Simulation summary

Crystal	Symmetry	Case	Method	Result
monoclinic zirconium dioxide	-	N replacing O complexed with Mg replacing Zr (N_O–Mg_Zr), charge +2, spin 1/2, on the O site with 3 Zr at a mean 2.09 Å, about C1 symmetry, nucleus: Zr with 6 O at 2.00 to 2.30 Å and 1 N at 2.63 Å, 2.63 Å from the atom with the most spin	DD-PBE0 on HSE06 geometries	quadrupolar coupling constant of ⁹¹Zr 55.8 MHz; integrated spin magnetization in the atom's Voronoi volume 0.027 electrons
HfZrO4 (HZO)	Pc, No. 7	Sc replacing Hf complexed with C replacing O (Sc_Hf–C_O), polar orthorhombic phase, Hf and Zr in alternate (001) planes, charge +2, spin 1/2, on the O site with 1 Hf and 2 Zr at a mean 2.11 Å, about C1 symmetry, nucleus: Zr with 6 O at 2.02 to 2.35 Å and 1 C at 2.22 Å, 2.22 Å from the atom with the most spin	DFT-HSE06	quadrupolar coupling constant of ⁹¹Zr 70.3 MHz; EFG asymmetry parameter η 0.83; integrated spin magnetization in the atom's Voronoi volume 0.100 electrons; integrated s spin density inside the atomic PAW sphere 0.009 electrons; integrated p spin density inside the atomic PAW sphere 0.004 electrons; d-projected spin magnetization within the atom's PAW sphere 0.076 electrons